Calculated properties

Calculations on chromium replacing gallium in zinc-blende GaAs [F-43m] (lowest-energy structure taken separately for each charge) with hybrid DFT (HSE06) yield a trace of the relaxation volume tensor for q = -1, E$_F$ at the VBM of 3.8 Å³, a defect relaxation volume in charge state -1 at E$_F$ = E$_{CBM}$ of -15.0 Å³, a minimum dE_f/dε over defect orientations for biaxial tensile strain in the (001) plane, q = -1, E$_F$ at the VBM of -78 meV/%, a maximum dE_f/dε over defect orientations for biaxial tensile strain in the (001) plane, q = -1, E$_F$ at the VBM of 10 meV/%, a lowest slope of formation energy vs. tensile strain among defect orientations, uniaxial stress along [110], charge -1, Fermi level at the valence band maximum of -38 meV/% and a max. dE_f/dε over orientations (uniaxial stress ∥ [110], tensile ε > 0, q = -1, E$_F$ = E$_{VBM}$) of 5 meV/%.
With ωB97X-D3(BJ), we obtain for the product complex of the gas-phase protolysis Cu(P(CH3)3)Cp + N2H4 → Cu(P(CH3)3)(NH2NH) + CpH (singlet) a relative entropy at 298 K and 1 bar (vs. separated reactants) of -167.1 J/(mol K) and a Hirshfeld charge of the first reactant fragment of 0.35 e.